DFT results

Crystal & Case & Functional & Remark & Result \\
\hline
amorphous In-Ga-Zn oxide (In:Ga:Zn = 5:1:3) & O atom (bonded to 2 In and 2 Zn; 2.92 Å from the defect) at interstitial H (charge -1; as H on metal; nearest metals In at 1.8 Å, In at 2.3 Å, In at 2.4 Å, Zn at 2.7 Å and In at 3.4 Å) & HSE06 on r2SCAN geometries & such values missed their lab check; a learned potential made the glass; usually not the lowest form at this charge; includes a lasting rearrangement of the glass & ¹⁷O quadrupole coupling constant (C_Q) 1.51 MHz \\
the reaction acac* → CH3C(O)CHC(CH2)O* + H* on Rh(111) & acac: acetylacetonate & RPBE//rev-vdW-DF2 & not checked against measurements & surface reaction energy ΔE, each adsorbate in its own cell -0.26 eV \\